Computed values

r2SCAN+rVV10 run on C6H2Cl4InN2S4 (Cmcm) finished: total magnetic moment per atom = 0.0 μB/atom
r²SCAN run on Ti2Ta2In (I4/mmm) finished: incompressibility = 137 GPa
r2SCAN+rVV10 run on Cs2BaCdBr6 (P2_1/c) finished: distance to the convex hull = 51 meV/atom, energy of cohesion = 3.28 eV atom⁻¹, density = 4.29 g/cm³
r²SCAN run on YMg11Au (C2/m) finished: Y 4d projected DOS at the Fermi level (states/eV per Y atom) = 1.37, Au 5d projected DOS at the Fermi level (states/eV per Au atom) = 0.041
r²SCAN run on MgCo4P2 (P4_2/mnm) finished: elastic tensor component C11 = 255 GPa, elastic tensor component C12 = 157 GPa, elastic tensor component C13 = 125 GPa, elastic tensor component C33 = 270 GPa, elastic tensor component C44 = 80.2 GPa, elastic tensor component C66 = 117 GPa
HSE06 run on YVFe4 (F-43m) finished: theoretical band gap = 0.0 eV
r²SCAN run on Mg5PdIn6 (Immm) finished: ωp = 7.32 eV, vF,rms = 11.2 ×10⁵ m/s, ρ0λ product = 10.8 ×10⁻¹⁶ Ω m², minimum plasma frequency = 7.07 eV, maximum plasma frequency = 7.79 eV, ρ × λ (best axis) = 9.94 ×10⁻¹⁶ Ω m²
r2SCAN+rVV10 run on C10H24Br2GeP2 (C2/c) finished: ΔE(VB1–VB2) = 0.00 eV